α-cristobalite SiO2(101) with 4.9 NH2 per nm², etch step (*O)3SiF + HF(g) + HF(g) → (*O)2SiF2 + *OH + HF(g) (HF breaking the Si-O back bond, with a second HF as the proton's relay), 1.63 nm² cell by transition-state theory on RPBE//r²SCAN+rVV10 (remark: r2SCAN+rVV10 missed its lab check on barriers; the products lie above the transition state; the surface is metastable, as it has a lower form) -> log10 of the rate constant in s⁻¹ for reaction from the adsorbed state at 25 °C -14.4, log10 of the rate constant in s⁻¹ for reaction from the adsorbed state at 250 °C -3.2, log10 of the rate constant in s⁻¹ for reaction from the adsorbed state at 600 °C 2.8